First-principles data

According to r2SCAN meta-GGA, SrLaAuZn (P4mm, no. 99) has a DOS at E_F of 0.63 per eV per atom. According to r2SCAN meta-GGA, BaRhGa (P213) has a Ba-site V_zz of -1.63 ×10²¹ V/m², a η of the EFG at Ba of 0.00, a modulus of the barium nuclear quadrupole coupling e²Qq/h of 9.31 MHz, a highest Ba NQR frequency of 4.66 MHz, a Rh-site V_zz of 5.84 ×10²¹ V/m² and a η of the EFG at Rh of 0.00. At the r²SCAN+rVV10 level, Sr5Ge2Bi2 (Cmce, no. 64) shows an average Bader volume per Sr atom of 22.3 Å^3, an average Bader volume per Ge atom of 43.3 Å^3 and an average Bader volume per Bi atom of 56.9 Å^3. According to r2SCAN meta-GGA, NaBeGaCl4 (P21/m, no. 11) has a CBM effective mass of 1.40 m0. According to r²SCAN+rVV10, NH4CdBr3 (Pnma, no. 62) has an energy separation between the two highest valence bands of 0.00 eV. At the r²SCAN with spin–orbit coupling level, ScNi5 (P6/mmm, no. 191) shows a local orbital moment on Sc for spin quantisation along the c axis of -0.003 μB and a local orbital moment on Sc for spin quantisation along the a axis of -0.003 μB. According to r2SCAN meta-GGA, NiP (Cmc21) has a Ni 3d partial density of states at the Fermi level per eV per Ni atom of 0.42 and a P 3p partial density of states at the Fermi level per eV per P atom of 0.23. According to r²SCAN+rVV10, FeZr6Cl14 (Cmce, no. 64) has a Bader partial charge averaged over Fe sites of -2.21 e, a Bader partial charge averaged over Zr sites of 1.96 e and a Bader partial charge averaged over Cl sites of -0.68 e.